Simulation summary

According to r2SCAN+rVV10, rhombohedral ReCl6 in R-3 has a field gradient Vzz (Re) of -2.40 ×10²¹ V/m², a field gradient's asymmetry (Re) of 0.00, a quadrupole coupling size (Re) of 112 MHz, a highest NQR line (Re) of 33.7 MHz, a field gradient Vzz (Cl) of 12.1 ×10²¹ V/m² and a field gradient's asymmetry (Cl) of 0.12.

At the r2SCAN level, Hf2IrGa2 in P4/mnc shows a volume of 17.1 Å³/atom.

At the r2SCAN+U level, monoclinic AuCoF5 in C2/c (remark: elastically unstable) shows an elastic constant (C44) of 0.3 GPa, an elastic constant (C55) of 12.7 GPa, an elastic constant (C66) of 10.5 GPa, an elastic constant (C15) of -10.4 GPa, an elastic constant (C25) of 12.0 GPa and an elastic constant (C35) of -14.8 GPa.

At the r2SCAN+rVV10 level, triclinic C11H7O3Re in P-1 shows a formation energy of -0.19 eV/atom.

At the r2SCAN+U level, YVF6 in Fm-3m shows a nearest neighbours (V–F) of 1.94 Å and a nearest neighbours (Y–F) of 2.17 Å.

At the r2SCAN level, MgPd4Ag in C2/m shows an electrons per atom (filled shells, Pd 4d) of 9.5, a band centre from the Fermi level (filled shells, Pd 4d) of -2.18 eV, an electrons per atom (filled shells, Ag 4d) of 9.8 and a band centre from the Fermi level (filled shells, Ag 4d) of -4.60 eV.

According to HSE06, rhombohedral AmNa8Si6O18 in R-3m has a calculated band gap of 2.86 eV.

At the r2SCAN+rVV10 shifted to the HSE06 gap level, triclinic NbSe2IBr in P-1 shows a calculated onset above band gap of 0.25 eV, an onset of direct absorption at 10 per μm of 3.01 eV, a direct absorption at 589 nm of 1.2 per μm and an efficiency of an ideal solar cell 0.5 μm thick by direct absorption of 19.1 %.

According to r2SCAN, monoclinic CsB2F8 in C2/m has a mean Bader basin volume (Cs) of 35.7 Å³, a mean Bader basin volume (B) of 1.0 Å³ and a mean Bader basin volume (F) of 16.1 Å³.

According to r2SCAN, orthorhombic AlY2Ge2 in Immm has a shear modulus of 56.1 GPa, a Young's modulus of 138 GPa, a Poisson ratio of 0.23, a density of 5.44 g/cm³, a hydrostatic bulk modulus of 83.9 GPa and a universal anisotropy index of 0.23.

According to r2SCAN+rVV10 shifted to the HSE06 gap, monoclinic RuCuBr6 in C2/m has a calculated onset above band gap of 0.03 eV, an onset of direct absorption at 10 per μm of 1.56 eV, a direct absorption at 589 nm of 28 per μm and an efficiency of an ideal solar cell 0.5 μm thick by direct absorption of 31.7 %.

At the r2SCAN level, La3Pt2ZnIn3 in P-62m shows an electrons per atom (filled shells, La 5d) of 2.2, a band centre from the Fermi level (filled shells, La 5d) of -2.49 eV, an electrons per atom (filled shells, La 4f) of 0.2, a band centre from the Fermi level (filled shells, La 4f) of -1.83 eV, an electrons per atom (filled shells, Pt 5d) of 8.9 and a band centre from the Fermi level (filled shells, Pt 5d) of -3.24 eV.

According to r2SCAN, orthorhombic Sn5Nb in Pmma has a reflectance (450 nm) of 66 %, a reflectance (550 nm) of 66 %, a reflectance (633 nm) of 66 % and a reflectance (650 nm) of 66 %.

According to r2SCAN, tetragonal Au3FeSc4 in P4/mmm has a calculated band gap with spin-orbit coupling of 0.00 eV.

At the r2SCAN level, trigonal Al2CuNi3Zr2 in P3m1 shows an elastic constant (C11) of 270 GPa, an elastic constant (C12) of 107 GPa, an elastic constant (C13) of 95.8 GPa, an elastic constant (C33) of 255 GPa, an elastic constant (C44) of 65.8 GPa and an elastic constant (C14) of 2.5 GPa.

At the r2SCAN level, Li5BiS4 in Immm shows a calculated band gap of 2.12 eV.